According to LDA on r2SCAN+rVV10 geometries, Sc in place of Hf at the 180° domain wall on (010) in polar orthorhombic (Pca21) HfO2 (with the tetragonal pattern reversed and the polar layers in register, which is locally Pbca, charge -1, defect at (0, 0, 0) of the non-polar parent's cell, one defect per 53 Å² of wall) (remark: not checked against measurements; uncorrected for its images' field, which can attract the wall) has a domain-wall binding energy of the defect (positive = bound) of 0.016 eV and a magnitude of the energy change of the defect from one domain to the other of 0.000 eV.
According to r2SCAN on r2SCAN+rVV10 geometries, nitrogen substituted for oxygen at the head-to-tail 90° domain wall on the (011) plane of HfO₂ (space group Pca2_1) (a twin that exchanges b and c, by the operation (a,c,b), charge -1, defect at (0.25, 0.75, 0.75) of the non-polar parent's cell, 3-fold O site, one defect per 74 Å² of wall) (remark: not checked against measurements; the periodic cell distorts the wall's potential step; the wall slides freely from some places; uncorrected for its images' field, which can attract the wall) has a domain-wall binding energy of the defect (positive = bound) of 0.120 eV.
At the LDA on r2SCAN+rVV10 geometries level, Sc_Ga at the 180° domain wall parallel to (101̄0) in hexagonal wurtzite GaN (zigzag inversion domain wall IDB*, defect charge 0, one defect in every 99 Å² of wall plane) (remark: not checked against measurements) shows a domain-wall binding energy of the defect (positive = bound) of 0.138 eV and a magnitude of the energy change of the defect from one domain to the other of 0.000 eV.
At the r2SCAN on r2SCAN+rVV10 geometries level, a N vacancy at the 180° domain wall on (213̄0) in wurtzite AlN (IDB* inversion boundary, one kink per 2½ unit cells, kink-migration step, biaxial strain of +4% ⊥ P, defect charge q = +1, one defect per 83 Å² of boundary) (remark: not checked against measurements; uncorrected for its images' field, which can attract the wall) shows a domain-wall binding energy of the defect (positive = bound) of 0.157 eV and a magnitude of the energy change of the defect from one domain to the other of 0.000 eV.
According to PBEsol on r2SCAN+rVV10 geometries, Li_Zn at the 180° domain wall parallel to (112̄0) in hexagonal wurtzite ZnO (armchair-type inversion boundary, defect charge -1, wall area per defect 116 Å²) (remark: not checked against measurements; uncorrected for its images' field, which can attract the wall) has a domain-wall binding energy of the defect (positive = bound) of 0.016 eV and a magnitude of the energy change of the defect from one domain to the other of 0.001 eV.
At the PBEsol on r2SCAN+rVV10 geometries level, Al(Hf) substitutional point defect at the 180° domain wall with (110) wall plane in FE orthorhombic Pca2_1 HfO₂ (with the tetragonal pattern reversed and the polar layers in register, charge -1, defect at (0, 0, 0) of the non-polar parent's cell, one defect per 73 Å² of wall) (remark: not checked against measurements; uncorrected for its images' field, which can attract the wall) shows a domain-wall binding energy of the defect (positive = bound) of 0.082 eV and a magnitude of the energy change of the defect from one domain to the other of 0.000 eV.
According to HSE06 on r2SCAN+rVV10 geometries, Nb(Hf) substitutional point defect at the 180° domain wall with (010) wall plane in FE orthorhombic Pca2_1 HfO₂ (tetragonal order retained and polar layers in registry across the DW, defect charge +1, site (0, 0, 0) of the nonpolar reference cell, 1 defect/53 Å² of DW) (remark: not checked against measurements; uncorrected for its images' field, which can attract the wall) has a domain-wall binding energy of the defect (positive = bound) of 0.253 eV and a magnitude of the energy change of the defect from one domain to the other of 0.001 eV.
At the r2SCAN on r2SCAN+rVV10 geometries level, cerium substituted for hafnium at the head-to-tail 90° domain wall on the (011) plane of HfO₂ (space group Pca2_1) (defect on the (0, 0, 0) site of the non-polar parent cell, charge state 0, twinned by (a,c,b) so that b and c interchange, 74 Å² of domain-wall area per defect) (remark: not checked against measurements; the wall slides freely from some places) shows a domain-wall binding energy of the defect (positive = bound) of 0.081 eV.
According to r2SCAN on r2SCAN+rVV10 geometries, an O–H⁺ bonded proton at the (100)-plane 180° domain wall in Pca2₁ orthorhombic ZrO₂ (with the tetragonal pattern reversed and the polar layers in register, charge +1, defect at (0.25, 0.75, 0.25) of the non-polar parent's cell, 3-fold O site, one defect per 51 Å² of wall) (remark: not checked against measurements; uncorrected for its images' field, which can attract the wall) has a domain-wall binding energy of the defect (positive = bound) of 0.326 eV and a magnitude of the energy change of the defect from one domain to the other of 0.003 eV.
According to r2SCAN+rVV10, Y_Hf–V_O complex at the 180° (100) domain wall in orthorhombic Pca2_1 Hf₀.₅Zr₀.₅O₂ (tetragonal distortion pattern reversed, polar layers aligned, cation layers alternating along c, charge state +1, defect pair at (0, 0, 0) and (0.25, -0.25, 0.25) in the nonpolar parent cell, 3-fold coordinated O site, wall area 51 Å² per pair) (remark: not checked against measurements; the wall slides freely from some places; uncorrected for its images' field, which can attract the wall) has a domain-wall binding energy of the defect (positive = bound) of 1.267 eV.
According to LDA on r2SCAN+rVV10 geometries, B in place of Al paired with O in place of N at the 180° domain wall on (10-10) in wurtzite AlN (the zigzag inversion boundary IDB*, charge +1, defect at (0.333, 0.667, 0) and (0.333, 0.667, -0.5) of the non-polar parent's cell, one defect per 93 Å² of wall) (remark: not checked against measurements; uncorrected for its images' field, which can attract the wall) has a domain-wall binding energy of the defect (positive = bound) of -0.002 eV and a magnitude of the energy change of the defect from one domain to the other of 0.415 eV.
At the r2SCAN+rVV10 level, a proton bound to O at the head-to-tail 90° domain wall on (101) in tetragonal PbTiO3 (charge +1, defect at (0.5, 0, 0.5) of the non-polar parent's cell, one defect per 89 Å² of wall) (remark: not checked against measurements; the periodic cell distorts the wall's potential step; uncorrected for its images' field, which can attract the wall) shows a domain-wall binding energy of the defect (positive = bound) of 0.110 eV and a magnitude of the energy change of the defect from one domain to the other of 0.000 eV.